First-principles data

| compound | system | functional | remark | result |
|---|---|---|---|---|
| amorphous HfO$_{2}$ with 6.7 OH/nm² | reaction O-H* + HfCl4 → O-HfCl3* + HCl, 1.19 nm² cell | rev-vdW-DF2//r²SCAN+rVV10 | not checked against measurements; one patch of a glass that a learned potential made | final-state energy with products adsorbed, relative to reactants at infinite separation -1.40 eV; energy of the separated products relative to the separated reactants -1.20 eV; gaseous product desorption energy 0.20 eV |
| AlN(10-10) with full NH$_{2}$ coverage of the surface Al sites and full H coverage of the surface N sites (one per site) | reaction N-H* + AlMe3 → N-AlMe2* + CH4 (first ligand exchange), 0.93 nm² cell | rev-vdW-DF2//r²SCAN+rVV10 | not checked against measurements; other bonds change too | overall reaction energy, from separated reactants to separated products -1.17 eV; reaction energy excluding product desorption (separated reactants to adsorbed products) -1.06 eV |